DFT results

DFT (r2SCAN) run on Pb2(CO3)Cl2 [P4/mbm] finished: valence-band separation E_v1 − E_v2 = 0.00 eV